crystal; theory; shortest distance across [Å]; interface dipole [eV]
NiSi (001) (Pnma) grown on Al2O3 (01-12) (R-3c); r2SCAN+rVV10; 1.71; 0.924
YB4 (100) (P4/mbm) grown on SrZnF4 (112) (I41/a); r2SCAN+rVV10; 1.55; 0.416
Fm-3m K2SnCl6(110) on Fd-3m Si(100), fit 3; r2SCAN+rVV10; 2.13; -0.384
BaTiSi3O9 (0001) (P-6c2) grown on WSe2 (0001) (P63/mmc); r2SCAN+rVV10; 3.16; 0.303